formula  case  method  remark  ¹¹⁵In C_Q [MHz]  η_Q
amorphous indium gallium zinc oxide with an atomic ratio of In:Ga:Zn = 2:1:1  In atom (bonded to 5 O at 2.05 to 2.26 Å) (the lower in coupling of 2 such), undefected host, quenched structure no. 3  r²SCAN  such values missed their lab check, which had only other elements; a learned potential made the glass  174  0.39